Simulation summary

Crystal	Case	Functional	Remark	Result
a-Al2O3 slab with 7.2 surface OH per nm²	reaction MoCl5 → MoCl4* + Cl* at a full inhibitor layer of 1,2,4-triazole (bound by triazole + OH* → C2H2N3* + H2O; 2.7 per nm²), 1.11 nm² surface unit cell, gas-phase pressure of 10 Pa	transition-state theory on rev-vdW-DF2//r²SCAN+rVV10	not checked against measurements; from a constrained structure, not a true saddle; one patch of a glass that a learned potential made; the product can fall back, so it assumes a further step that takes 1 s; the slab has a lower form; the top may be a constrained point on the way into the layer; with estimated vibrations	log10 of the net rate per site in s⁻¹ at 250 °C, ignoring competing reactions -2.2; log10 of the net rate per site in s⁻¹ at 400 °C, ignoring competing reactions -4.0; log10 of the net rate per site in s⁻¹ at 550 °C, ignoring competing reactions -5.7
a-SiO2 slab with 4.1 surface OH per nm²	reaction O-H* + Ru(EtCp)2 → O-Ru(EtCp)* + EtCpH (Ru(EtCp)2 = bis(ethylcyclopentadienyl)ruthenium) at a full inhibitor layer of 1,2,4-triazole (bound by triazole + OH* → C2H2N3* + H2O; 3.4 per nm²), less one molecule per cell,, 1.45 nm² surface unit cell, gas-phase pressure of 10 Pa	transition-state theory on optB88-vdW//r²SCAN+rVV10	not checked against measurements; one patch of a glass that a learned potential made; the slab has a lower form; with estimated vibrations	log10 of the net rate per site in s⁻¹ at 150 °C, ignoring competing reactions -15.3; log10 of the net rate per site in s⁻¹ at 250 °C, ignoring competing reactions -12.4; log10 of the net rate per site in s⁻¹ at 350 °C, ignoring competing reactions -10.8
amorphous MoO3 slab with a surface OH density of 4.1 per nm², modeling the native oxide on molybdenum	reaction [C4H9S]* + MoO2Cl2 → Cl* + [C4H9S]MoO2Cl at a full inhibitor layer of butanethiol (bound by BuSH + OH* → C4H9S* + H2O; 4.1 per nm²), less one molecule per cell,, 1.46 nm² surface unit cell, gas-phase pressure of 10 Pa	transition-state theory on r²SCAN+rVV10	not checked against measurements; from a constrained structure, not a true saddle; in the adsorbed product the ligand only bridges to the surface; its electronic state is in doubt; one patch of a glass that a learned potential made; with estimated vibrations	log10 of the net rate per site in s⁻¹ at 250 °C, ignoring competing reactions -2.6; log10 of the net rate per site in s⁻¹ at 400 °C, ignoring competing reactions -2.0; log10 of the net rate per site in s⁻¹ at 550 °C, ignoring competing reactions -1.6
bare W(110)	reaction Mo(CO)6 → Mo(CO)5* + CO* at a full inhibitor layer of octylphosphonic acid (bound by OctPO3H2 → PC8H18O3* + ½ H2; 5.4 per nm²), less one molecule per cell,, 1.48 nm² cell, gas at 10 Pa	transition-state theory on rev-vdW-DF2//r²SCAN+rVV10	not checked against measurements; from a constrained structure, not a true saddle; the final products' energy is unknown; the inhibitors move aside, over an unknown barrier; the reference layer relaxed to a lower form; the top may be a constrained point on the way into the layer; with estimated vibrations	log10 of the net rate per site in s⁻¹ at 150 °C, ignoring competing reactions -47.1; log10 of the net rate per site in s⁻¹ at 250 °C, ignoring competing reactions -38.2; log10 of the net rate per site in s⁻¹ at 350 °C, ignoring competing reactions -32.2
amorphous TiO2 with 4.1 OH per nm²	reaction O-[C6H11]* + Hf(NMe2)4 → O-Hf(NMe2)3* + [C6H11]NMe2 (Hf(NMe2)4 = tetrakis(dimethylamido)hafnium) at a full inhibitor layer of 3-hexyne (bound by hexyne + H* → C6H11*; 2.7 per nm²), less one molecule per cell,, 1.46 nm² cell, gas at 10 Pa	transition-state theory on rev-vdW-DF2//r²SCAN+rVV10	not checked against measurements; one patch of a glass that a learned potential made; with estimated vibrations	log10 of the net rate per site in s⁻¹ at 150 °C, ignoring competing reactions -5.2; log10 of the net rate per site in s⁻¹ at 250 °C, ignoring competing reactions -5.3; log10 of the net rate per site in s⁻¹ at 350 °C, ignoring competing reactions -5.4
Cu2O(100) model of the Cu native oxide, with 5.6 bridging OH sites per nm²	reaction HfCl4 → HfCl3* + Cl* at a full inhibitor layer of aniline (bound by aniline + OH* → C6H6N* + H2O; 4.2 per nm²), less one molecule per cell,, 1.43 nm² surface unit cell, gas-phase pressure of 10 Pa	transition-state theory on rev-vdW-DF2//r²SCAN+rVV10	not checked against measurements; a lower path may exist; from a constrained structure, not a true saddle; the product can fall back, so it assumes a further step that takes 1 s; the top may be a constrained point on the way into the layer; with estimated vibrations	log10 of the net rate per site in s⁻¹ at 150 °C, ignoring competing reactions 3.7; log10 of the net rate per site in s⁻¹ at 250 °C, ignoring competing reactions 1.8; log10 of the net rate per site in s⁻¹ at 350 °C, ignoring competing reactions -0.4
a-HfO2 slab with 6.7 surface OH per nm²	reaction O-H* + Hf(NEtMe)4 → O-Hf(NEtMe)3* + HNEtMe (Hf(NEtMe)4 = tetrakis(ethylmethylamido)hafnium) at a full inhibitor layer of aniline (bound by aniline + OH* → C6H6N* + H2O; 4.2 per nm²), less one molecule per cell,, 1.19 nm² surface unit cell, gas-phase pressure of 10 Pa	transition-state theory on optB88-vdW//r²SCAN+rVV10	not checked against measurements; a surface atom is drawn up, over an unknown barrier; an unconfirmed saddle; crowded by its periodic images; one patch of a glass that a learned potential made; with estimated vibrations	log10 of the net rate per site in s⁻¹ at 150 °C, ignoring competing reactions -5.2; log10 of the net rate per site in s⁻¹ at 250 °C, ignoring competing reactions -5.0; log10 of the net rate per site in s⁻¹ at 350 °C, ignoring competing reactions -4.8
bare Ru(0001)	reaction Hthd → thd* + H* (by O-H scission; Hthd = 2,2,6,6-tetramethyl-3,5-heptanedione (enol)), 1.57 nm² cell, gas at 10 Pa	transition-state theory on optB88-vdW//r²SCAN+rVV10	r2SCAN+rVV10 missed its lab check on sticking probabilities; with estimated vibrations	log10 of the net rate per site in s⁻¹ at 150 °C, ignoring competing reactions 4.3; log10 of the net rate per site in s⁻¹ at 250 °C, ignoring competing reactions 4.2; log10 of the net rate per site in s⁻¹ at 350 °C, ignoring competing reactions 4.2; log10 of the net rate per site in s⁻¹ at 450 °C, ignoring competing reactions 4.2
bare TiN(100)	reaction Ru(chd)(CO)3 → C9H7O3Ru* + H* (by C-H scission, on the surface's metal atoms; Ru(chd)(CO)3 = tricarbonyl(1,3-cyclohexadiene)ruthenium) at a full inhibitor layer of butylphosphonic acid (bound by BuPO3H2 → PC4H10O3* + ½ H2; 5.6 per nm²), less one molecule per cell,, 1.78 nm² cell, gas at 10 Pa	transition-state theory on rev-vdW-DF2//r²SCAN+rVV10	not checked against measurements; from a constrained structure, not a true saddle; the final products' energy is unknown; with estimated vibrations	log10 of the net rate per site in s⁻¹ at 150 °C, ignoring competing reactions -41.1; log10 of the net rate per site in s⁻¹ at 250 °C, ignoring competing reactions -33.6; log10 of the net rate per site in s⁻¹ at 350 °C, ignoring competing reactions -28.5
wurtzite CoO(0001) with 5.7 bridging OH per nm² (a model of native cobalt oxide)	reaction O-H* + MoO2Cl2 → O-MoO2Cl* + HCl at a full inhibitor layer of acetic acid (bound by AcOH + OH* → C2H3O2* + H2O; 5.7 per nm²), less one molecule per cell,, 1.40 nm² surface unit cell, gas-phase pressure of 10 Pa	transition-state theory on HSE06-D3(BJ)//r²SCAN+rVV10	not checked against measurements; a higher saddle may lie on the way; with estimated vibrations	log10 of the net rate per site in s⁻¹ at 250 °C, ignoring competing reactions 4.2; log10 of the net rate per site in s⁻¹ at 400 °C, ignoring competing reactions 4.2; log10 of the net rate per site in s⁻¹ at 550 °C, ignoring competing reactions 4.1
amorphous Si3N4 surface with 4.3 NH2 nm⁻² and 4.3 NH nm⁻²	reaction [C5H7O2]* + HfCp2Cl2 → Cl* + [C5H7O2]Hf(C5H5)2Cl (HfCp2Cl2 = dichlorobis(cyclopentadienyl)hafnium) at a full inhibitor layer of acetylacetone (enol) (bound by Hacac + NH2* → C5H7O2* + NH3; 3.4 per nm²), less one molecule per cell,, 1.16 nm² surface unit cell, gas-phase pressure of 10 Pa	transition-state theory on ωB97M-V//r²SCAN+rVV10	not checked against measurements; a higher saddle may lie on the way; a spectator ligand has slipped on or left its metal; from a constrained structure, not a true saddle; its edge-sharing tetrahedra may be unusually reactive; one patch of a glass that a learned potential made; the slab has a lower form; with estimated vibrations	log10 of the net rate per site in s⁻¹ at 150 °C, ignoring competing reactions -34.3; log10 of the net rate per site in s⁻¹ at 250 °C, ignoring competing reactions -28.2; log10 of the net rate per site in s⁻¹ at 350 °C, ignoring competing reactions -24.1
amorphous Ta2O5 with 4.7 OH per nm²	reaction [C5H7O2]* + Hf(NMe2)4 → NMe2* + [C5H7O2]Hf(NMe2)3* (Hf(NMe2)4 = tetrakis(dimethylamido)hafnium) at a full inhibitor layer of acetylacetone (enol) (bound by Hacac + OH* → C5H7O2* + H2O; 3.1 per nm²), less one molecule per cell,, 1.27 nm² cell, gas at 10 Pa	transition-state theory on rev-vdW-DF2//r²SCAN+rVV10	not checked against measurements; from a constrained structure, not a true saddle; one patch of a glass that a learned potential made; other bonds change too; the product can fall back, so it assumes a further step that takes 1 s; the slab has a lower form; with estimated vibrations	log10 of the net rate per site in s⁻¹ at 150 °C, ignoring competing reactions -3.1; log10 of the net rate per site in s⁻¹ at 250 °C, ignoring competing reactions -5.9; log10 of the net rate per site in s⁻¹ at 350 °C, ignoring competing reactions -8.1
Si(100)-(2×1):H with one H per dimer atom	reaction Si-H* + HfCp2Me2 → Si-Me* + HfH(C5H5)2Me (HfCp2Me2 = bis(cyclopentadienyl)dimethylhafnium), 1.18 nm² surface unit cell, gas-phase pressure of 10 Pa	transition-state theory on rev-vdW-DF2//r²SCAN+rVV10	this method missed its lab check on sticking probabilities; with estimated vibrations	log10 of the net rate per site in s⁻¹ at 150 °C, ignoring competing reactions -10.6; log10 of the net rate per site in s⁻¹ at 250 °C, ignoring competing reactions -9.1; log10 of the net rate per site in s⁻¹ at 350 °C, ignoring competing reactions -8.1; log10 of the net rate per site in s⁻¹ at 450 °C, ignoring competing reactions -7.3
clean Cu(111)	reaction [C4H9S]* + HfCp2Cl2 → Cl* + [C4H9S]Hf(C5H5)2Cl (HfCp2Cl2 = dichlorobis(cyclopentadienyl)hafnium) at a full inhibitor layer of butanethiol (bound by BuSH → C4H9S* + ½ H2; 6.1 per nm²), 1.48 nm² surface unit cell, gas-phase pressure of 10 Pa	transition-state theory on rev-vdW-DF2//r²SCAN+rVV10	not checked against measurements; a structure isn't fully relaxed; an inhibitor lifts off the surface, over an unknown barrier; from a constrained structure, not a true saddle; its electronic state is in doubt; the final products' energy is unknown; with estimated vibrations	log10 of the net rate per site in s⁻¹ at 150 °C, ignoring competing reactions -31.0; log10 of the net rate per site in s⁻¹ at 250 °C, ignoring competing reactions -25.3; log10 of the net rate per site in s⁻¹ at 350 °C, ignoring competing reactions -21.4
amorphous Si2N2O slab bearing NH2 (1.7 nm⁻²), OH (3.4 nm⁻²) and NH (3.4 nm⁻²)	reaction N-H* + Ru(tmm)(CO)3 → N-Ru(CO)3(tmm·H)* (Ru(tmm)(CO)3 = tricarbonyl(trimethylenemethane)ruthenium), 1.18 nm² surface unit cell, gas-phase pressure of 10 Pa	transition-state theory on optB88-vdW//r²SCAN+rVV10	r2SCAN+rVV10 missed its lab check on sticking probabilities; a lower path may exist; its edge-sharing tetrahedra may be unusually reactive; one patch of a glass that a learned potential made; the product can fall back, so it assumes a further step that takes 1 s; the slab has a lower form; with estimated vibrations	log10 of the net rate per site in s⁻¹ at 150 °C, ignoring competing reactions -15.5; log10 of the net rate per site in s⁻¹ at 250 °C, ignoring competing reactions -15.3; log10 of the net rate per site in s⁻¹ at 350 °C, ignoring competing reactions -15.0; log10 of the net rate per site in s⁻¹ at 450 °C, ignoring competing reactions -14.9
clean Mo(110)	reaction [C2H5O]* + Mo(NtBu)2(NMe2)2 → NMe2* + [C2H5O]Mo(NtBu)2(NMe2) (Mo(NtBu)2(NMe2)2 = bis(tert-butylimido)bis(dimethylamido)molybdenum) at a full inhibitor layer of ethanol (bound by EtOH → C2H5O* + ½ H2; 5.9 per nm²), 1.54 nm² surface unit cell, gas-phase pressure of 10 Pa	transition-state theory on r²SCAN+rVV10	not checked against measurements; from a constrained structure, not a true saddle; the separated products may be too high; with estimated vibrations	log10 of the net rate per site in s⁻¹ at 150 °C, ignoring competing reactions -16.8; log10 of the net rate per site in s⁻¹ at 250 °C, ignoring competing reactions -14.8; log10 of the net rate per site in s⁻¹ at 350 °C, ignoring competing reactions -13.5